formula; space group; functional; mean atomic volume [Å³ per atom]
ZrCuSn; #62; DFT-r2SCAN; 18.6